DFT results

Q: What does HSE06 on r2SCAN geometries give for a Ga atom (bonded to 4 O at 1.80 to 1.93 Å) in low-density amorphous InGaZnO4 (5.53 g/cm³) (non-defective cell, melt-quench realization 6) (remark: such values missed their lab check; a learned potential made the glass)?
A: The ⁷¹Ga C_Q is 24.1 MHz.